Calculated properties

YPaSe4 (yttrium protactinium selenide) (P2/m) was studied in r²SCAN+rVV10, where its sliding barrier ΔE_slide equals 1.29 meV Å⁻² and its energy barrier for interlayer sliding at the more resistant gap if two exist equals 1.29 meV Å⁻².
Within r²SCAN+rVV10, AcCl2F (P6_3/mmc) is found to have a sliding barrier ΔE_slide of 2.62 meV Å⁻² and an energy barrier for interlayer sliding at the more resistant gap if two exist of 2.62 meV Å⁻².